transition-state theory on rev-vdW-DF2//r2SCAN+rVV10 run on H-terminated Si(100)-(2×1) (one H per dimer atom), etch step (*O)(*Si)(*SiH)SiH + HCl(g) → (*O)(*SiH)SiHCl + *SiH (HCl breaking the Si-Si back bond; O inserted in one of its back bonds), lateral cell size: 1.18 nm² (remark: r2SCAN+rVV10 missed its lab check on barriers) finished: log base 10 of the per-second reaction rate constant of the adsorbed species at 25 °C = -12.6, log base 10 of the per-second reaction rate constant of the adsorbed species at 250 °C = -2.0, log base 10 of the per-second reaction rate constant of the adsorbed species at 600 °C = 3.7